Calculated properties

According to a mean-field microkinetic model on optB88-vdW//rev-vdW-DF2 (worse than guessing on published processes), thermal ALD of CuAl2 on Al-terminated θ-CuAl2(001) from [CuI]3, then Al(CH3)2Cl, then H2 (doses: 10 Pa for 2 s then 100 Pa for 10 s then 100 Pa for 10 s, with 5 s purges) (remark: this model missed its lab check; growth may be false or begin too cold, as the functionals may put it too far downhill; growth from the precursor alone may be false; saturation is unsure, as dense layers rebuild the surface; unlimited, CVD-like growth from an endless supply of gas, off the film's composition, with solid C favoured; not yet steady) has a net Al GPC at 300 °C of 0.42 atoms/nm² and a net Cu GPC at 300 °C of 0.97 atoms/nm².

According to a mean-field microkinetic model on RPBE//rev-vdW-DF2 (worse than guessing on published processes), thermal ALD of CoAl on Al/Co-terminated CoAl(110) using Co(CH2CHCH2)(CO)3 and then Al(C2H5)3 (doses: 10 Pa for 2 s then 100 Pa for 10 s, with 5 s purges) (remark: this model missed its lab check; growth from the precursor alone may be false; the model has no sink for the precursor's carbon, so any that stays limits growth; no growth of CoAl, with solid C favoured; that may be false, as this functional puts deposition too far uphill) has a net Al GPC at 300 °C of 0.00 atoms/nm².

According to a mean-field microkinetic model on optB88-vdW//rev-vdW-DF2 (worse than guessing on published processes), thermal ALD of RuAl on Al/Ru-terminated RuAl(110) from Ru(Me-amd)2(CO)2, then Al(CH3CH(CH2)CH3)3 (doses: 10 Pa for 2 s then 100 Pa for 10 s, with 5 s purges, Me-amd: N,N'-dimethylacetamidinate) (remark: this model missed its lab check; the precursor already loosens a ligand as it lands; the model has no sink for the precursor's carbon, so any that stays limits growth; no growth of RuAl, with solid C favoured; that may be false, as this functional puts deposition too far uphill) has a net Al GPC at 100 °C of 0.00 atoms/nm² and a net Ru GPC at 100 °C of 0.00 atoms/nm².

At the level of a mean-field microkinetic model on r²SCAN+rVV10//rev-vdW-DF2 (worse than guessing on published processes), thermal ALD of CuAl on Al/Cu-terminated η2-CuAl(001) (axes b < c < a) from [CuCl]3, then Al(CH3CH(CH2)CH3)3 (doses: 10 Pa for 2 s then 100 Pa for 10 s, with 5 s purges) (remark: this model missed its lab check; growth may be false or begin too cold, as the functionals may put it too far downhill; growth from the precursor alone may be false; saturation is unsure, as dense layers rebuild the surface; growth, off the film's composition; the co-reactant alone keeps depositing its own metal; the cycles swing, perhaps falsely, and their mean is taken) shows a net Al GPC at 100 °C of 0.00 atoms/nm² and a net Cu GPC at 100 °C of 2.4 atoms/nm².

According to a mean-field microkinetic model on rev-vdW-DF2 (worse than guessing on published processes), thermal ALD of NiAl on Al-terminated NiAl(100) from NiCp(NO), then Al(CH3CH(CH2)CH3)3 (doses: 10 Pa for 2 s then 100 Pa for 10 s, with 5 s purges) (remark: this model missed its lab check; growth from the precursor alone may be false; the precursor already loosens a ligand as it lands; the model has no sink for the precursor's carbon, so any that stays limits growth; saturation is unsure, as dense layers rebuild the surface; no growth of NiAl, with solid C favoured; that may be false, as this functional puts deposition too far uphill; the co-reactant alone keeps depositing its own metal) has a net Al GPC at 300 °C of 0.00 atoms/nm², a net Ni GPC at 300 °C of 0.00 atoms/nm², a net Al GPC at 400 °C of 0.00 atoms/nm² and a net Ni GPC at 400 °C of 0.00 atoms/nm².

According to a mean-field microkinetic model on optB88-vdW//rev-vdW-DF2 (worse than guessing on published processes), thermal ALD of Ni2Al3 on Al-terminated Ni2Al3(10-11) from NiCp(NO), then AlI3, then H2 (doses: 10 Pa for 2 s then 100 Pa for 10 s then 100 Pa for 10 s, with 5 s purges) (remark: this model missed its lab check; growth from the precursor alone may be false; the model has no sink for the precursor's carbon, so any that stays limits growth; saturation is unsure, as dense layers rebuild the surface; no growth of Ni2Al3, with solid AlN favoured; that may be false, as this functional puts deposition too far uphill) has a net Al GPC at 100 °C of 0.00 atoms/nm², a net Ni GPC at 100 °C of 0.00 atoms/nm², a net Al GPC at 400 °C of 0.00 atoms/nm² and a net Ni GPC at 400 °C of 0.00 atoms/nm².

According to a mean-field microkinetic model on r²SCAN+rVV10//rev-vdW-DF2 (worse than guessing on published processes), Sc(N(CH3)2)3/Al(CH3)3 thermal ALD of Al3Sc on Al/Sc-terminated Al3Sc(111) (doses: 10 Pa for 2 s then 100 Pa for 10 s, with 5 s purges) (remark: this model missed its lab check; growth from the precursor alone may be false; the model has no sink for the precursor's carbon, so any that stays limits growth; saturation is unsure, as dense layers rebuild the surface; the cycles deposit an excess of the co-reactant's metal, with solid C favoured; the co-reactant alone keeps depositing its own metal) has a net Al GPC at 400 °C of 18 atoms/nm².

According to a mean-field microkinetic model on rev-vdW-DF2 (worse than guessing on published processes), thermal ALD of ZrAl3 on Al-terminated D023-ZrAl3(110) from Zr(N(CH3)2)3Cp, then Al(CH3)3 (doses: 10 Pa for 2 s then 100 Pa for 10 s, with 5 s purges) (remark: this model missed its lab check; the model has no sink for the precursor's carbon, so any that stays limits growth; no growth of ZrAl3, with solid C favoured; that may be false, as this functional puts deposition too far uphill) has a net Al GPC at 200 °C of 0.00 atoms/nm² and a net Zr GPC at 200 °C of 0.00 atoms/nm².